Simulation summary

Formula, Symmetry, Case, Method, Remark, Result, measured
monoclinic Ag₂CdSiTeS₃, No. 8, -, r2SCAN+rVV10, -, largest acousto-optic figure of merit for longitudinal sound 25.49 10⁻¹⁵ s³/kg; largest Brillouin figure n⁷p²/ρv 838 10⁻⁹ m² s/kg; change of the mean refractive index with pressure 10.19 10⁻³ per GPa; largest stress-optic coefficient 56.2 per TPa, -
tetragonal KAuS₂, No. 127, -, r2SCAN+rVV10, -, volume 24.0 Å³/atom, -
monoclinic AgBSeS, No. 9, -, r2SCAN, -, bulk modulus 82 GPa, -
trigonal BaInGeF, No. 156, "temperature: 300, grain: 20, mass of: F, mass: 1.0", "Boltzmann equation in r2SCAN, with F's mass set to 1", -, "mean lattice thermal conductivity in grains of 20 nm at 300 K by the Boltzmann equation in r2SCAN, with one element's mass changed 1.16 W/(m K)", -
tetragonal AcVO₄, No. 141, -, "r2SCAN+rVV10 with the gap of HSE06, with independent particles", -, film's extinction coefficient k at 193 nm 0.68; film's refractive index n at 193 nm 2.20, -
chalcopyrite ZnSiSb₂, -, (101) facet, r2SCAN+rVV10, -, surface energy 0.71 J/m2, -
orthorhombic Sr₂Ga₂O₅, No. 55, -, r2SCAN, -, volume 12.8 Å³/atom, -
monoclinic gallium antimonate (GaSbO₄), No. 14, -, r2SCAN, -, electronic permittivity by r2SCAN 4.07, -
orthorhombic NbV₂C, No. 63, -, "r2SCAN, from the Fermi surface", -, mean plasma frequency 4.05 eV, -
monoclinic Hf₂Te₃S₃, No. 6, -, r2SCAN+rVV10, -, shear modulus 19 GPa; Young's modulus 48 GPa, -
gasparite-(La) (lanthanum orthoarsenate), -, -, r2SCAN, -, formation energy -2.60 eV/atom, "formation enthalpy -1556.9 kJ/mol, or -2.6894 eV/atom (298 K)"
LiTi4O8, Cm, -, r2SCAN, the magnetic order is undecided, largest atomic moment 0.21 μB; magnetisation 0.08 T; size of the spin polarisation at Fermi level 99 %; lead of parallel spins over the best other order 8 meV per magnetic atom, -
tetragonal CuBe₂GaS₄, No. 121, -, r2SCAN, -, magnetic moment 0.00 μB/atom, -
monoclinic Mg₅VO₆, No. 12, -, r2SCAN, -, volume 9.4 Å³/atom, -
tetragonal MgZnSn₂As₄, No. 82, (103) facet, r2SCAN+rVV10, -, surface energy 0.85 J/m2, -
triclinic Ca₄TiN₄, No. 2, -, r2SCAN, -, formation energy -1.35 eV/atom, -